Computed values

[r2SCAN] Si [Fd-3m], Al on Si's site at the Frank partial of interstitial type, Burgers vector 1/3⟨111⟩, line along ⟨110⟩, fault plane (111), core structure: 5/7 ring, with every atom fourfold, one defect per 15.4 Å of line (remark: this method missed its lab check): binding energy to the dislocation (positive if they attract, Fermi level 0.16 eV above the valence band) = 0.80 eV, binding energy to the dislocation (positive if they attract, Fermi level 0.42 eV above the valence band) = 0.68 eV
[dielectric-dependent r2SCAN hybrid on r2SCAN geometries] GaAs (gallium(III) arsenide) [F-43m], Mg substituting for Ga at an undissociated screw dislocation, Burgers vector 1/2⟨110⟩, line along ⟨110⟩, core structure: glide set, reconstructed with a double period, one defect per 16.0 Å of line (remark: the same calculation in r2SCAN missed its lab check in Si): binding energy to the dislocation (positive if they attract, charge -1) = 0.53 eV
[PBEsol] Al [Fm-3m], Sb on Al's site at the 1/2⟨110⟩ edge dislocation, Burgers vector 1/2⟨110⟩, line along ⟨112⟩, glide plane (111), one defect per 9.8 Å of line (remark: the same calculation in r2SCAN missed its lab check): binding energy to the dislocation (positive if they attract) = 0.53 eV
[r2SCAN] GaN [P63mc], H on N's site at the perfect basal screw dislocation, Burgers vector 1/3⟨11-20⟩, line along ⟨11-20⟩, core structure: shuffle set, in the middle of a six-membered ring, one defect per 12.7 Å of line (remark: this method missed its lab check in Si): binding energy to the dislocation (positive if they attract, Fermi level 0.16 eV above the valence band) = 1.76 eV, binding energy to the dislocation (positive if they attract, Fermi level 2.15 eV above the valence band) = 2.71 eV
[dielectric-dependent r2SCAN hybrid on r2SCAN geometries] GaP [F-43m], Zn on Ga's site at the Ga core of the 90° Shockley partial, Burgers vector 1/6⟨112⟩, line along ⟨110⟩, glide plane (111), core structure: glide set, with the double-period reconstruction, one defect per 15.4 Å of line (remark: the same calculation in r2SCAN missed its lab check in Si; only the best place tried, as it's hardly bound or is repelled; includes the potential of a charged line, which depends on the cell): binding energy to the dislocation (positive if they attract, Fermi level at mid-gap, charge +1 at the core and -1 in the bulk) = 0.01 eV
[PBEsol] Ir (iridium) [Fm-3m], chromium replacing iridium at the pure edge (1/2)⟨110⟩ dislocation, dislocation with b = 1/2⟨110⟩ lying along ⟨112⟩ in the (111) slip plane, defect–image distance 9.4 Å along the line (remark: the same calculation in r2SCAN missed its lab check in other metals): binding energy to the dislocation (positive if they attract) = 0.29 eV
[RPBE on PBEsol geometries] Rh (metallic rhodium) [Fm-3m], H interstitial at the 1/2⟨110⟩ edge dislocation, dislocation with b = 1/2⟨110⟩ lying along ⟨112⟩ in the (111) slip plane, defect–image distance 9.3 Å along the line (remark: the same calculation in r2SCAN missed its lab check in other metals): binding energy to the dislocation (positive if they attract) = 0.21 eV
[PBEsol] W (tungsten) [Im-3m], silicon replacing tungsten at the pure screw (1/2)⟨111⟩ dislocation, b = 1/2⟨111⟩, ξ ∥ ⟨111⟩, defect repeated periodically every 8.2 Å along the line (remark: the same calculation in r2SCAN missed its lab check): binding energy to the dislocation (positive if they attract) = 0.79 eV
[PBEsol] Cu (copper) [Fm-3m], Cl interstitial at the 1/2⟨110⟩ edge dislocation, dislocation with b = 1/2⟨110⟩ lying along ⟨112⟩ in the (111) slip plane, defect–image distance 8.7 Å along the line (remark: the same calculation in r2SCAN missed its lab check): binding energy to the dislocation (positive if they attract) = 1.95 eV
[r2SCAN] Ge (germanium) [Fd-3m], Ge-site Si impurity at the 30-degree Shockley partial dislocation, Burgers vector 1/6⟨112⟩, line along ⟨110⟩, glide plane (111), core structure: glide set, with its core atoms paired along the line, one defect per 16.1 Å of line (remark: this method missed its lab check in Si): binding energy to the dislocation (positive if they attract, Fermi level 0.09 eV above the valence band) = 0.05 eV, binding energy to the dislocation (positive if they attract, Fermi level 0.23 eV above the valence band) = 0.05 eV
[dielectric-dependent r2SCAN hybrid on r2SCAN geometries] SiC (silicon carbide) [P6_3mc], H_i at the 30° C-core Shockley partial in the basal plane, 4H polytype, Burgers vector 1/3⟨1-100⟩, line along ⟨11-20⟩, glide plane (0001), core structure: glide set, with its core atoms paired along the line, one defect per 12.3 Å of line (remark: the same calculation in r2SCAN missed its lab check in Si; the core shifts or is rebuilt, so it depends on the defects' spacing): binding energy to the dislocation (positive if they attract, Fermi level at mid-gap, charge 0 at the core and +1 in the bulk) = 2.89 eV
[r2SCAN on PBEsol geometries] Ru [P63/mmc], Sc on Ru's site at the basal ⟨a⟩ edge dislocation, Burgers vector 1/3⟨11-20⟩, line along ⟨1-100⟩, glide plane (0001), one defect per 9.3 Å of line (remark: this method missed its lab check in other metals): binding energy to the dislocation (positive if they attract) = 2.09 eV
[RPBE on PBEsol geometries] Ta (tantalum metal) [Im-3m], silicon replacing tantalum at the pure screw (1/2)⟨111⟩ dislocation, b = 1/2⟨111⟩, ξ ∥ ⟨111⟩, defect repeated periodically every 8.5 Å along the line (remark: the same calculation in r2SCAN missed its lab check): binding energy to the dislocation (positive if they attract) = 0.51 eV
[r2SCAN on RPBE geometries] Ni (nickel) [Fm-3m], magnesium replacing nickel at the pure edge (1/2)⟨110⟩ dislocation, dislocation with b = 1/2⟨110⟩ lying along ⟨112⟩ in the (111) slip plane, defect–image distance 8.7 Å along the line (remark: this method missed its lab check): binding energy to the dislocation (positive if they attract) = 0.53 eV
[HSE06 on r2SCAN geometries] AlN [P63mc], Mg on Al's site at the threading mixed (a+c) dislocation, Burgers vector 1/3⟨11-23⟩, line along [0001], glide plane (1-100), lowest core structure found, one defect per 10.0 Å of line (remark: the same calculation in r2SCAN missed its lab check in Si; may not be converged with the cell's size): binding energy to the dislocation (positive if they attract, charge -1) = 1.24 eV
[PBEsol] Mo (molybdenum) [Im-3m], tungsten replacing molybdenum at the pure screw (1/2)⟨111⟩ dislocation, b = 1/2⟨111⟩, ξ ∥ ⟨111⟩, defect repeated periodically every 8.1 Å along the line (remark: the same calculation in r2SCAN missed its lab check in other metals; only the best place tried, as it's hardly bound or is repelled): binding energy to the dislocation (positive if they attract) = 0.00 eV
[RPBE on PBEsol geometries] Ti (titanium) [P6_3/mmc], scandium on the titanium site at the prism-plane a-type edge dislocation, b = 1/3⟨11-20⟩, line direction [0001], slip plane (1-100), one defect per 9.2 Å of dislocation line (remark: the same calculation in r2SCAN missed its lab check in other metals): binding energy to the dislocation (positive if they attract) = 0.38 eV
[r2SCAN on RPBE geometries] Co (cobalt) [P6_3/mmc], S interstitial at a basal ⟨a⟩ edge dislocation, Burgers vector b = 1/3⟨11-20⟩, dislocation line ∥ ⟨1-100⟩, glide plane (0001), defect spacing along the line 8.7 Å (remark: this method missed its lab check in other metals; relaxed with another moment than this method's; this method wrongly puts fcc cobalt below hcp): binding energy to the dislocation (positive if they attract) = 1.26 eV